[LAK on r2SCAN geometries] In-Ga-Zn oxide (amorphous, 2:1:2 metal atomic ratio), O atom (bonded to 1 In and 3 Zn; 3.88 Å from the defect) at interstitial H (charge -1; as a hydroxyl; nearest metals Ga at 2.4 Å, Zn at 2.4 Å, Zn at 2.6 Å, Zn at 2.7 Å and Zn at 2.9 Å) (remark: such values missed their lab check; a learned potential made the glass; metals trap two of the electrons, and in HSE06 such forms are almost never as stable as charge +1; includes a lasting rearrangement of the glass): NQCC C_Q for ¹⁷O = -2.29 MHz
[ωB97M-V//ωB97X-D3(BJ)] gas-phase dissociative ionization e⁻ + MoO(OMe) → MoO + OCH3⁺ (rearranged) + 2 e⁻ (remark: not checked against measurements): thermochemical threshold E_th(0 K) = 11.63 eV
[ωB97M-V//ωB97X-D3(BJ)] gas-phase dissociative ionization e⁻ + MoF5(NHMe) → MoF5 + NHMe⁺ (rearranged) + 2 e⁻ (remark: not checked against measurements): thermochemical threshold E_th(0 K) = 7.92 eV
[transition-state theory on rev-vdW-DF2//r2SCAN+rVV10] amorphous Al2O3 with 7.2 OH per nm², carrying the product of O-H* + Ru(PhEt)(Et-chd) → O-Ru(PhEt)(Et-chd·H)*, H2 adsorbed, 1.11 nm² cell, gas at 10 Pa (remark: not checked against measurements; one patch of a glass that a learned potential made; the slab has a lower form): log10 of the equilibrium fractional coverage of the molecular (non-dissociated) precursor state at 250 °C, ignoring its reactions = -7.4
[r2SCAN+rVV10] BuSH adsorbed on bare Co(0001), coverage 1.19 per nm², reacted: split into C4H9S (on Co) and H (on Co), 1 S-H bond opened (remark: this method missed its lab check; other products may be lower): adsorption energy of the reacted state relative to the gas-phase molecule (negative if exothermic) = -2.66 eV
[PBEsol on HSE06 geometries] silicon (Si), Zr interstitial (Zr_i), charge +1, spin 3/2, about Td symmetry, nucleus: Si with 4 Si at 2.35 to 2.36 Å, 6.1 Å from the atom with the most spin, mean of 24 alike (remark: the isotropic part lacks core polarization): A_iso(²⁹Si) = -2.21 MHz, anisotropic ²⁹Si hyperfine constant b (A∥ = a + 2b) = -0.34 MHz
[HSE06] a Ge dangling bond (backed by three Ge) near the interface of Al2O3 on Ge(001), 0.3 Å into the Ge from interface 1, the upper (001) face of Ge against Al2O3 (remark: one site in one model; shallow levels aren't counted; includes a wider rearrangement of the stack): most stable charge state over the full Ge bandgap = 1 e
[r2SCAN] reduced-density amorphous InGaZnO4 (ρ = 4.75 g cm⁻³), 12 O atoms (those within 4 Å of the defect) at an O vacancy (charge +2; the missing O was bonded to 2 In and 1 Ga; nearest metals Ga at 1.7 Å, In at 2.5 Å, In at 2.7 Å, Zn at 3.1 Å and In at 3.4 Å) (remark: not checked against measurements; a learned potential made the glass; without the cell's charged background, about 0.2 eV higher per unit of positive charge): mean O 1s ΔBE (initial state, same atoms, defective minus defect-free) = 0.21 eV
[PBEsol] interstitial C at the Σ7 (321)[-111] symmetric tilt grain boundary in CsCl-type NiAl, one solute atom per 0.92 nm² (remark: not checked against measurements): Δ(2γ_int) per solute atom in the Rice-Wang model, solute at its most stable site on either fracture surface (negative = embrittling) = 0.28 eV
[r2SCAN] monoclinic Al7GaN8 [Cm, monoclinic], Ru atom occupying an Al lattice site (Ru_Al), an ordered alloy, on the 4b site with 4 N neighbours at a mean 1.89 Å: minimum Ru–N interatomic distance in charge state 0 = 2.04 angstrom, Ru dopant offset from the lattice site at q = 0 = 0.22 angstrom, minimum Ru–N interatomic distance in charge state -2 = 2.16 angstrom, Ru dopant offset from the lattice site at q = -2 = 0.30 angstrom
[r2SCAN on PBEsol geometries] cubic tantalum metal (Ta) [Im-3m, cubic], B atoms randomly occupying interstitial sites, 12.0 per 100 lattice sites: approx. Ta share of PDOS(E_F) = 99 %, approx. B share of PDOS(E_F) = 1 %
[RPBE on r2SCAN+rVV10 geometries] one Cu atom on free-standing pristine monolayer h-BN, at 6% biaxial tension (remark: not checked against measurements): barrier to cross the sheet from its landing position = 4.38 eV
[r2SCAN+rVV10 + spin-orbit coupling] Cu-for-Te substitution in a freestanding 2H-phase MoTe2 monolayer (remark: such values missed their lab check): charge-state transition level (+/0) referenced to the VBM = 0.07 eV, donor ionization energy (+/0) = 0.97 eV, (+1/0) charge transition level relative to the vacuum level = -4.88 eV, acceptor ionization energy (0/-) = 0.72 eV, charge-state transition level (0/-) under the CBM = 0.32 eV, (0/-1) charge transition level relative to the vacuum level = -4.23 eV
[HSEsol] tetragonal rutile stannic oxide, Zn atom occupying a Sn lattice site (Zn_Sn), in its lowest form at each charge (remark: not checked against measurements): min eig(P_ij), elastic dipole tensor, q = -2, E_F − E_VBM = 0 (positive for expansion) = 1.5 eV, middle of the three eigenvalues of the elastic dipole P, charge state q = -2, Fermi level pinned at the VBM, P > 0 for expansion = 1.7 eV, highest elastic dipole principal value for the defect with charge -2, Fermi level at the top of the valence band (expansion positive) = 5.5 eV
[transition-state theory on rev-vdW-DF2//r2SCAN+rVV10 (no better than guessing on published processes)] clean ruthenium (0001) versus OH-terminated amorphous HfO2 (6.7 OH/nm²), initial uptake of trichloro(cyclopentadienyl)hafnium after the inhibitor bis(dimethylamino)dimethylsilane (100 Pa; a layer with a one-molecule gap in each cell wherever it stays), precursor at 10 Pa (remark: this method missed its lab check on sticking probabilities; first steps on ideal surfaces, not a film's selectivity; one patch of a glass that a learned potential made; this approach missed its lab check on selectivity; uptake on HfO2 may be too high; uptake on Ru(0001) may be too high): log10 of the uptake selectivity for Ru(0001) over HfO2 (ratio of rates) at 150 °C = 0.8, log10 of the uptake selectivity for Ru(0001) over HfO2 (ratio of rates) at 250 °C = 1.8
[r2SCAN-D4//ωB97X-D3(BJ)] NbCl2⁺ formation from gas-phase NbOCl2 (e⁻ + NbOCl2 → NbCl2⁺ + O + 2e⁻) (remark: not checked against measurements): thermochemical threshold E_th(0 K) = 15.45 eV
[harmonic transition-state theory on optB88-vdW//rev-vdW-DF2] the reaction NCCN* → CCN* + N* on Rh(111) (remark: the same calculation in rev-vdW-DF2 missed its lab check on barriers): log10(k_f/s⁻¹) at 200 °C = 4.7, log10(k_f/s⁻¹) at 300 °C = 6.2, log10(k_f/s⁻¹) at 400 °C = 7.2, 300 °C reverse rate constant per site at unit coverages, log10(k/s⁻¹) = -2.1
[detailed balance with unit sticking on r2SCAN+rVV10//rev-vdW-DF2] HN(CH3)2 adsorbed on the Mo/N-terminated (001) surface of β-Mo2N (remark: the same calculation in rev-vdW-DF2 missed its lab check on binding energies): log10 k_des(200 °C) in s⁻¹ = 0.8, log10 k_des(300 °C) in s⁻¹ = 3.6, log10 k_des(400 °C) in s⁻¹ = 5.5
[rev-vdW-DF2] clean W(110), ordered monolayer of the amine C10H6F17N (R-NH2 → RNH2*, R = 1H,1H,2H,2H-perfluorodecyl), 2.83 molecules per nm², 1 per cell: no. of gauche bonds in tails = 0 per cell, number of adsorbate–surface bonds averaged over the molecules = 1 per molecule, bond distance between the adsorbate N and the surface W = 2.30 angstrom
[r2SCAN-D4//ωB97X-D3(BJ)] gas-phase dissociative ionization e⁻ + SiH2(OEt)2 → SiH(OEt)2⁺ + H + 2 e⁻ (remark: not checked against measurements): thermochemical threshold E_th(0 K) = 10.11 eV
[optB88-vdW//rev-vdW-DF2] CH3NH2* → CH3* + NH2* on Al/Ir-terminated IrAl(110) (remark: the same calculation in rev-vdW-DF2 missed its lab check): E_TS − E_IS, with the adsorbed reactant as initial state = 2.07 eV, transition-state level on the energy profile, with the gas-phase reactant as zero = 0.96 eV
[PBE0-D3(BJ)/SMD//B3LYP-D4] oxidation of GeH(SiH3)(OH)–SiH3 (SiGe model cluster) at the Ge–Si bond by CH3COOOH(aq), 3 further explicit waters, etchant at 1 mol/L, multistep oxidation (remark: this method missed its lab check; ωB97M-V's barriers for Ge and SiGe are far above those from measured etch rates): Gibbs energy of activation at 25 °C taken as the largest increase from the reactants or any preceding minimum = 72.5 kJ mol⁻¹, log10 of the Eyring rate constant per bond (s⁻¹) at 25 °C and 1 M etchant = 0.1
[transition-state theory on r2SCAN+rVV10 (no better than guessing on published processes)] bare W(110) versus amorphous Si3N4 with 4.3 NH2 and 4.3 NH per nm², initial uptake of MoCl5 after the inhibitor acetic acid (100 Pa; a full layer wherever it stays), precursor at 10 Pa (remark: this method missed its lab check on sticking probabilities; first steps on ideal surfaces, not a film's selectivity; one patch of a glass that a learned potential made; the slab has a lower form; this approach missed its lab check on selectivity; uptake on Si3N4 is rough; uptake on W(110) may be too low): log10 of the uptake selectivity for W(110) over Si3N4 (ratio of rates) at 400 °C = -11.3
[r2SCAN] cubic scandium trialuminide (Al3Sc) [Pm-3m, cubic], substrate-free layer, 3.07 nm thick, parallel to the (111) plane, 13 atomic layers, 300 K, current along [10-1] (remark: not checked against measurements): ballistic conductance per unit width at E − E_F = -0.2 eV = 17.5 G₀/nm, ballistic conductance per unit width at E − E_F = -0.1 eV = 15.6 G₀/nm, ballistic conductance per unit width at E − E_F = +0.1 eV = 15.2 G₀/nm, ballistic conductance per unit width at E − E_F = +0.2 eV = 15.4 G₀/nm